compound; symmetry; system; theory; remark; result
Mo2GaC; R3m, rhombohedral; (11-20)-oriented surface, t_film = 4.5 Å; HSE12; -; density of states within about 0.2 eV of the Fermi energy 0.263 states/eV per atom
LiMoS2; P-1, triclinic; neutral antisite Mo on the Li sublattice (site 1 of 2), supercell size: 32 atoms; HISS; -; net magnetic moment of the simulation cell (spin only) 1 μ_B
TaW5; C2/m, monoclinic; neutral W vacancy defect (site 3 of 3), supercell size: 36 atoms; r2SCAN meta-GGA; -; density of states within about 0.4 eV of the Fermi energy 0.484 states/eV per atom
Cs2NaVI6; P-3m1, trigonal; neutral Na self-interstitial, supercell size: 30 atoms; r2SCAN meta-GGA; -; "spin polarization ratio near the Fermi energy 99.61 %; net magnetic moment of the simulation cell (spin only) 7 μ_B; largest single-site spin moment (m_max) 2.406 μ_B"
CsKAgSb; Ama2, orthorhombic; (1 1 0)-oriented surface, t_film = 10.2 Å; HISS; doubtful: it includes the strain energy of another functional's geometry; specific surface energy 0.40 J m-2
LaPd2O4; I4_1/a, tetragonal; neutral O self-interstitial, 28-atom cell, μ_i = μ_i(pure element); DFT (PBEsol); -; defect formation enthalpy ΔH_f 1.55 eV
TaV4Si; Cmmm, orthorhombic; -; PET-OMat-S (machine-learned potential); -; formation energy per atom -0.17 eV atom⁻¹
GeSi5; P6_3mc, hexagonal; neutral Si vacancy defect (site 4 of 5), supercell size: 48 atoms; B3PW91; doubtful: the cell, or its vacuum, may be too small for this result; "computed largest energy gap near the Fermi level 1.280 eV; computed energy of the lowest unoccupied state relative to the highest occupied state 1.280 eV"